r²SCAN predicts that a (103)-oriented LaAgSb2 surface (space group P4/nmm) has a WF of 3.99 eV.

r²SCAN predicts that the (10-11) surface of YHf2N3 (space group P-3m1) has a WF of 2.54 eV.

r²SCAN predicts that the (10-1) surface of Mg3Au6Zn (space group P21/m) has a WF of 4.49 eV.

r²SCAN gives a (211)-oriented Ti2Si surface (space group I4/mcm) a WF of 4.21 eV.